First-principles data

TiFeH$_{2}$ (Cmmm, no. 65) | r2SCAN | enthalpy of formation: -0.25 eV atom⁻¹
Pd$_{2}$Cu$_{3}$Zn$_{4}$In (Cmmm, no. 65) | r2SCAN | enthalpy of formation: -0.25 eV atom⁻¹
YAg$_{3}$(CN)$_{6}$ (R$\bar{3}$m, no. 166) | r2SCAN | enthalpy of formation: 0.11 eV atom⁻¹
ZrHg$_{3}$SiTe (P4/nmm, no. 129) | r2SCAN | enthalpy of formation: -0.45 eV atom⁻¹
BaAg$_{2}$Te$_{2}$ (C2/m, no. 12) | r2SCAN | enthalpy of formation: -0.91 eV atom⁻¹
Li$_{2}$BiInS$_{4}$ (P2/m, no. 10) | r2SCAN | enthalpy of formation: -0.95 eV atom⁻¹
BeB2Te4 (I-4) | r2SCAN+rVV10 | enthalpy of formation: 0.06 eV atom⁻¹
CaCl2-type CaBr2 (Pnnm) | rev-vdW-DF2 | enthalpy of formation: -2.09 eV atom⁻¹; vs measured: formation enthalpy = -682.8 kJ/mol, or -2.359 eV/atom
SrCuSF (Cmme, no. 67) | PBE | enthalpy of formation: -2.06 eV atom⁻¹
Rb$_{2}$Cd$_{3}$ (P$\bar{3}$, no. 147) | r2SCAN+rVV10 | enthalpy of formation: -0.01 eV atom⁻¹
TiAsTe (Immm, no. 71) | r2SCAN | enthalpy of formation: -0.76 eV atom⁻¹
CaThSe$_{2}$ (R3m, no. 160) | r2SCAN | enthalpy of formation: -1.95 eV atom⁻¹